CrBr2F2 in #65; r2SCAN+U+rVV10 shifted to the HSE06 gap; refractive index extrapolated to infinite wavelength 4.08; optical constant n at 589 nm 1.47
KAg2NpCl8 in #2; r2SCAN+rVV10 shifted to the HSE06 gap; refractive index extrapolated to infinite wavelength 3.67
CeMoF6 in P312; r2SCAN+U shifted to the HSE06 gap; refractive index extrapolated to infinite wavelength 1.50; ε_inf 2.24; optical constant n at 589 nm 1.51; long-wavelength birefringence 0.024; 589 nm birefringence 0.025; νd 80
K3Ce3ZrS8 in #166; r2SCAN+rVV10 shifted to the HSE06 gap; refractive index extrapolated to infinite wavelength 2.05; ε_inf 4.19; optical constant n at 589 nm 2.12; long-wavelength birefringence 0.152; 589 nm birefringence 0.186; threshold energy for direct absorption of 1 per micrometer 2.74 eV
CrH2Br6 in #15; r2SCAN+U+rVV10 shifted to the HSE06 gap; refractive index extrapolated to infinite wavelength 2.04; ε_inf 4.17; optical constant n at 589 nm 2.28; long-wavelength birefringence 0.194; 589 nm birefringence 0.481; threshold energy for direct absorption of 1 per micrometer 1.76 eV
RbOsV2O8 in #2; r2SCAN shifted to the HSE06 gap; refractive index extrapolated to infinite wavelength 2.18; ε_inf 4.75; optical constant n at 589 nm 2.51; long-wavelength birefringence 0.215; 589 nm birefringence 0.738; threshold energy for direct absorption of 1 per micrometer 2.04 eV
Rb3NaV2Cl9 in #12; r2SCAN+U+rVV10 shifted to the HSE06 gap; refractive index extrapolated to infinite wavelength 2.47; ε_inf 6.92; optical constant n at 589 nm 1.75; long-wavelength birefringence 1.950; 589 nm birefringence 0.263; threshold energy for direct absorption of 1 per micrometer 0.54 eV
Nb2Br8Cl in #2; r2SCAN+rVV10 shifted to the HSE06 gap; refractive index extrapolated to infinite wavelength 2.88; ε_inf 8.81; optical constant n at 589 nm 2.40; long-wavelength birefringence 1.590; 589 nm birefringence 1.003; threshold energy for direct absorption of 1 per micrometer 0.71 eV
RbCeCr2O8 in #12; r2SCAN+U shifted to the HSE06 gap; refractive index extrapolated to infinite wavelength 1.94; ε_inf 3.76; optical constant n at 589 nm 2.00; long-wavelength birefringence 0.212; 589 nm birefringence 0.393; threshold energy for direct absorption of 1 per micrometer 1.80 eV
GdYCr2O8 in I-4m2; r2SCAN+U shifted to the HSE06 gap; refractive index extrapolated to infinite wavelength 2.15; ε_inf 4.64; optical constant n at 589 nm 2.44; long-wavelength birefringence 0.129; 589 nm birefringence 0.048; threshold energy for direct absorption of 1 per micrometer 2.43 eV
K6Br5 in C2/m; r2SCAN+rVV10 shifted to the HSE06 gap; refractive index extrapolated to infinite wavelength 1.89; ε_inf 3.57; optical constant n at 589 nm 1.62; long-wavelength birefringence 0.045; 589 nm birefringence 0.418; threshold energy for direct absorption of 1 per micrometer 0.98 eV
Ag(HF2)F3 in #2; r2SCAN+rVV10 shifted to the HSE06 gap; refractive index extrapolated to infinite wavelength 3.04; optical constant n at 589 nm 2.10
Rb3BiF7 in #8; r2SCAN shifted to the HSE06 gap; refractive index extrapolated to infinite wavelength 1.58; ε_inf 2.49; optical constant n at 589 nm 1.51; long-wavelength birefringence 0.068; 589 nm birefringence 0.023; threshold energy for direct absorption of 1 per micrometer 1.50 eV
Ag2RhV2Se6 in #2; r2SCAN shifted to the HSE06 gap; refractive index extrapolated to infinite wavelength 3.15; ε_inf 9.91; optical constant n at 589 nm 3.79; long-wavelength birefringence 0.287; 589 nm birefringence 0.935; threshold energy for direct absorption of 1 per micrometer 1.48 eV
Cs2NiI4 in #123; r2SCAN+U+rVV10 shifted to the HSE06 gap; refractive index extrapolated to infinite wavelength 1.82; ε_inf 3.32; optical constant n at 589 nm 1.92; long-wavelength birefringence 0.171; 589 nm birefringence 0.265; threshold energy for direct absorption of 1 per micrometer 2.46 eV
LaCeH2S2 in #187; r2SCAN shifted to the HSE06 gap; refractive index extrapolated to infinite wavelength 2.38; ε_inf 5.68; optical constant n at 589 nm 2.49; long-wavelength birefringence 0.075; 589 nm birefringence 0.101; threshold energy for direct absorption of 1 per micrometer 2.69 eV